Simulation summary

## CoAl [R-3m, No. 166], with the lattice vectors of AgAl
PBE results
direction-averaged ρλ: 14.16 10⁻¹⁶ Ω m²
in-plane ρλ product: 12.70 10⁻¹⁶ Ω m²
ρλ along the c-axis: 18.37 10⁻¹⁶ Ω m²